Calculated properties

Calculations on monoclinic Sr7CrTa4V4O24 [P2/c] with r2SCAN+U yield a formation energy from the elements of -3.14 eV atom⁻¹.